formula & space group & theory & density of states at the Fermi energy [per eV per atom] \\
\hline
Pd2CuAu3In3 & P-62m & r2SCAN meta-GGA & 0.27 \\
Li3Pt2P & I41/amd & r2SCAN meta-GGA & 0.22 \\
Sc4Ta2Sn3C3 & C2/c & r2SCAN meta-GGA & 0.35 \\
Sc6FeCo5 & Immm & r2SCAN meta-GGA & 0.32 \\
MnRhPt2 & Cmmm & r2SCAN meta-GGA & 0.68 \\
Ca8Zn2Ga & C2/m & r2SCAN meta-GGA & 0.59 \\
Y3Rh3Ga8 & Immm & r2SCAN meta-GGA & 0.51 \\
Cr2NiRu & P4/mmm & r2SCAN meta-GGA & 1.08 \\
Ti3Co4Sn & P4/mmm & r2SCAN meta-GGA & 0.39 \\
WNiRhIr & I-4m2 & r2SCAN meta-GGA & 0.83 \\
CoNiGa3 & P2/m & r2SCAN meta-GGA & 0.40 \\
Ca2Pd3InGe4 & P-4m2 & r2SCAN meta-GGA & 0.43 \\
SnNb4Se8 & C2/m & r2SCAN+rVV10 & 0.48 \\
Ag4BiF10 & I4/m & r2SCAN meta-GGA & 0.23 \\
Y2Ir5InGa2 & P4/mbm & r2SCAN meta-GGA & 0.41 \\
Ti2Sn & P63/mmc & r2SCAN meta-GGA & 0.26 \\